First-principles data

| formula | system | functional | intrinsic atomic orbital charge on Sn [e] | mean intrinsic atomic orbital charge per acetate ligand [e] | mean intrinsic atomic orbital charge per water ligand [e] | intrinsic atomic orbital charge on the most positive H [e] |
|---|---|---|---|---|---|---|
| [Sn(C2H3O2)2(H2O)2] in water | distorted seesaw, singlet, ligand bound by 2 carboxyl O; ligand, in any protonation state: acetate | ωB97M-V/SMD//B3LYP-D4 with no outer waters | 1.12 | -0.64 | 0.08 | 0.424 |